{"compound": "Au2SrSnO4", "space_group": "P-3m1", "system": "under biaxial strain of +1.2% in the (10-10) plane", "method": "LDA", "average volume per atom [Å3/atom]": 16.6}